Computed values

Calculations on a surface Al atom (bonded to 3 O, and to Cl of the adsorbate; 0.3 Å above the adsorbate-free surface's top heavy atom) beside intact adsorbed MoOCl4 on clean α-Al₂O₃(0001) (adsorbed at an areal density of 0.73/nm²) with PBEsol ΔSCF on r²SCAN+rVV10 geometries (remark: its lab check passed, but had no case like this; partly dissociated, with a bond stretched by over 18%; its calibration, in a metal, may not carry over; a bond of the surface opens) yield an Al 2p3/2 core-level binding energy (CLBE, from the surface's pre-adsorption vacuum level, aligned to one measured peak) of 78.59 eV.